| crystal | symmetry | functional | calculated band gap with spin-orbit coupling [eV] |
|---|---|---|---|
| CaScAu4Zn2 | R-3m | DFT-r2SCAN | 0.00 |
| CuMnFeTe<sub>4</sub> | P4<sub>1</sub>22, no. 91 | DFT-r2SCAN | 0.00 |
| SrCaAu<sub>2</sub>Bi<sub>2</sub> | P-3m1, no. 164 | r2SCAN+rVV10 | 0.00 |
| PdAuTe4 | C2/m | r2SCAN+rVV10 | 0.00 |